{"compound": "ErRhSn intermetallic", "space_group": "P-62m", "system": "(10-10) slab", "method": "r2SCAN", "surface energy [J/m²]": 1.45}
{"compound": "La6CoPb2 intermetallic", "space_group": "Amm2", "system": "(131) slab", "method": "r2SCAN", "surface energy [J/m²]": 0.74}
{"compound": "SmSb3Se6", "space_group": "P21/m", "system": "(201) surface", "method": "r²SCAN+rVV10", "surface energy [J/m²]": 0.37}
{"compound": "Sb4SeS2", "space_group": "R-3m", "system": "(0001) slab", "method": "optB88-vdW", "surface energy [J/m²]": 0.23}
{"compound": "Sc5Zr5Ga6", "space_group": "Amm2", "system": "(011) surface", "method": "r2SCAN", "surface energy [J/m²]": 1.51}
{"compound": "SrIrP (strontium iridium phosphide)", "space_group": "P2_13", "system": "(211) slab", "method": "r2SCAN", "surface energy [J/m²]": 1.25}
{"compound": "Sn2Te3 (tin telluride)", "space_group": "Pnma", "system": "(101) slab", "method": "r²SCAN+rVV10", "remark": "perhaps lowered by a distortion", "surface energy [J/m²]": 0.31}
{"compound": "L12 ZrIr3", "space_group": "Pm-3m", "system": "(110) surface", "method": "r2SCAN", "surface energy [J/m²]": 2.87}
{"compound": "Y3AlN (yttrium aluminum nitride)", "space_group": "Pm-3m", "system": "(211) slab", "method": "r²SCAN+rVV10", "surface energy [J/m²]": 1.66}
{"compound": "ZrGe2O6", "space_group": "C2/c", "system": "(110) slab", "method": "r2SCAN", "surface energy [J/m²]": 0.86}
{"compound": "TmFe2B2", "space_group": "I4/mmm", "system": "(103) surface", "method": "r2SCAN", "surface energy [J/m²]": 2.22}
{"compound": "CaCu9Sn4 intermetallic", "space_group": "I4/mcm", "system": "(101) slab", "method": "r2SCAN", "surface energy [J/m²]": 1.08}